Task: estimate the HSE06 result for interstitial H near the interface of fully strained Si$_{0.75}$Ge$_{0.25}$ on Si(001) (1.3 Å into the Si0.75Ge0.25 from interface 1, bonded to 2 Si at charge +1, bonded to 1 Si at charge -1) (remark: one site in one model; a metastable level; this method missed its lab check; includes rebonding).
Answer: defect transition level above the valence band of Si$_{0.75}$Ge$_{0.25}$ for charge -1 → 0, without lattice relaxation after the transition 0.11 eV, E(q = 0, geometry of q = -1) − E(q = 0, relaxed geometry) 0.23 eV and mass-weighted displacement ΔQ between charge states 0 and -1 6.2 amu^½ Å